Task: estimate the r²SCAN result for Ru-doped Cu Σ5 (210)[001] symmetric tilt grain boundary (fcc) (substituting for Cu 1.1 Å from the boundary plane, one solute atom per 0.86 nm²) (remark: this method missed its lab check).
Answer: impurity segregation energy with respect to the substitutional position in bulk Cu (negative = attractive) 0.34 eV

Q: What does PBEsol give for Zr at the Cu(111)/β-Si3N4(0001) coincidence interface (one solute atom per 0.50 nm², matched at 9:1 surface cells, rotated by 0°, Si3N4 strained by -0.3% and -0.3%) (remark: not checked against measurements; an idealized interface, with no sites tried inside the Si3N4)?
A: The segregation energy at the preferred site with respect to the substitutional position in bulk Cu (negative = exothermic) is -1.26 eV.

Q: What does r²SCAN give for interfacial In in the Cu(111)/N-TiN(111) coincidence interface (N-terminated TiN) (substituting for Cu 0.8 Å from the interface plane, one solute atom per 0.66 nm², matched at 4:3 surface cells, rotated by 30°, TiN strained by -2.4% and -2.4%) (remark: not checked against measurements; an idealized interface, with no sites tried inside the TiN)?
A: The impurity segregation energy with respect to the substitutional position in bulk Cu (negative = attractive) is 0.29 eV.

Q: What does RPBE give for Si at the coincidence interface of Cu(111) with C-terminated 3C-SiC(-1-1-1) (one solute atom per 0.72 nm², matched at 13:9 surface cells, rotated by 13.9°, SiC strained by -1.4% and -1.4%) (remark: not checked against measurements; an idealized interface, with no sites tried inside the SiC)?
A: The segregation energy at the preferred site with respect to the substitutional position in bulk Cu (negative = exothermic) is -0.53 eV.

Q: What does r²SCAN give for Sn-segregated Cu(111)/wz-AlN(0001) coincidence interface, Al-terminated (substituting on the most open Cu site, one solute atom per 0.72 nm², matched at 13:9 surface cells, rotated by 13.9°, AlN strained by -2.2% and -2.2%) (remark: not checked against measurements; an idealized interface, with no sites tried inside the AlN)?
A: The impurity segregation energy with respect to the substitutional position in bulk Cu (negative = attractive) is -0.32 eV.

Q: What does PBEsol give for ruthenium at the commensurate interface between Cu(111) and the Ta-terminated (0001) surface of trigonal Ta2N (one solute atom per 0.72 nm², matched at 13:9 surface cells, rotated by 13.9°, Ta2N strained by -1.2% and -1.2%) (remark: not checked against measurements; an idealized interface, with no sites tried inside the Ta2N)?
A: The segregation energy at the preferred site with respect to the substitutional position in bulk Cu (negative = exothermic) is -0.68 eV.

Q: What does PBEsol give for Zn solute at the Cu(111)∥bcc-Ta(110) CSL interface (one solute atom per 0.78 nm², matched at 14:10 surface cells, rotated by 10.2°, Ta strained by 3.1% and -2.7%) (remark: not checked against measurements; an idealized interface, with no sites tried inside the Ta)?
A: The segregation energy at the preferred site with respect to the substitutional position in bulk Cu (negative = exothermic) is -0.07 eV.

Task: estimate the r²SCAN result for Bi solute atom at a CSL interface of Cu(111) and Ru(0001) (substituting on the most open Cu site, one solute atom per 0.72 nm², matched at 13:12 surface cells, rotated by 16.1°, Ru strained by -2.7% and -2.7%) (remark: not checked against measurements; an idealized interface, with no sites tried inside the Ru).
Answer: impurity segregation energy with respect to the substitutional position in bulk Cu (negative = attractive) -0.39 eV